RPBE predicts that a single In adatom at an A step (with a square microfacet) of Au(111) (remark: the same calculation in r2SCAN+rVV10 missed its lab check on metal adatoms) has an adsorption energy at the step's foot, from the free atom (negative if bound) of -2.635 eV. r2SCAN+rVV10 predicts that a single Zn adatom at a close-packed step of Ag(100) (remark: this method missed its lab check on metal adatoms) has an adsorption energy at the step's foot, from the free atom (negative if bound) of -1.680 eV. r2SCAN+rVV10 gives a lone Os adatom at a B-type step edge on the Os(0001) surface (remark: this method missed its lab check on metal adatoms) an adsorption energy at the step's foot, from the free atom (negative if bound) of -7.222 eV. r2SCAN+rVV10 predicts that a lone Al adatom on stepped Zn(0001) at the B step (triangular microfacet) (remark: this method missed its lab check on metal adatoms; the adatom is metastable, as it's lower once it enters or rearranges the surface) has an adsorption energy at the step's foot, from the free atom (negative if bound) of -3.137 eV. r2SCAN+rVV10 predicts that a lone Ta adatom on stepped Ru(0001) at the B step (triangular microfacet) (remark: this method missed its lab check on metal adatoms; the slab's magnetism may be an artefact) has an adsorption energy at the step's foot, from the free atom (negative if bound) of -8.610 eV. RPBE predicts that a single Hf adatom at an A step (with a square microfacet) of Ir(111) (remark: the same calculation in r2SCAN+rVV10 missed its lab check on metal adatoms) has an adsorption energy at the step's foot, from the free atom (negative if bound) of -8.482 eV.